First-principles data

Q: What does rev-vdW-DF2 give for WReS4 [P-6m2]?
A: The formation energy is -0.67 eV/atom.

Task: estimate the PET-OMat-S (machine-learned potential) result for tetragonal NbSi6TaW [I4mm, no. 107].
Answer: formation energy -0.39 eV/atom

Q: What does MS2 give for trigonal Br6PbSn [P312, no. 149] (remark: doubtful: it includes the strain energy of another functional's geometry)?
A: The formation energy is -0.85 eV/atom.

Task: estimate the SevenNet-0 (machine-learned potential) result for tetragonal HfN5Nb2Ta2 [I4mm, no. 107].
Answer: formation energy -1.21 eV/atom

Task: estimate the LDA result for CdPbO2 [P4mm] (remark: doubtful: it includes the strain energy of another functional's geometry).
Answer: formation energy -1.06 eV/atom

Task: estimate the PBE result for monoclinic PtS4Ti [P2/m, no. 10] (remark: doubtful: it includes the strain energy of another functional's geometry).
Answer: formation energy -0.78 eV/atom

Q: What does rev-vdW-DF2 give for trigonal MoSeTe3V [P3m1, no. 156]?
A: The formation energy is -0.36 eV/atom.

Task: estimate the LDA result for GeSi5 [Imm2].
Answer: formation energy 0.00 eV/atom

Q: What does LAK give for AuAg [Pm-3m] (remark: doubtful: it includes the strain energy of another functional's geometry)?
A: The formation energy is -0.04 eV/atom.
When Ag0.5Au0.5 (alloy, Fm-3m) is measured, the formation enthalpy is -0.95 kcal/mol (solid solution).

Task: estimate the PBE result for Ti4GeCSn2 [Pm].
Answer: formation energy -0.06 eV/atom

Q: What does PBE give for Cu4In3Sn [Pmm2]?
A: The formation energy is 0.03 eV/atom.

Q: What does PBE give for monoclinic yttrium orthoscandate [P2/m, no. 10]?
A: The formation energy is -3.47 eV/atom.

Q: What does PET-OMat-S (machine-learned potential) give for tetragonal CaGe2Y2 [P4/mbm, no. 127]?
A: The formation energy is -0.75 eV/atom.

Task: estimate the r2SCAN result for orthorhombic Be2H6Zn [C222, no. 21].
Answer: formation energy 0.00 eV/atom

Q: What does PBE+D3(BJ) give for rhombohedral ReSSe [R3m, no. 160]?
A: The formation energy is -0.26 eV/atom.

Q: What does MACE-MPA-0 (machine-learned potential) give for hexagonal disodium telluride [P63/mmc, no. 194]?
A: The formation energy is -0.88 eV/atom.
In the lab, Na2Te (Fm-3m) shows a formation enthalpy of -349.4 kJ/mol, or -1.207 eV/atom (298 K).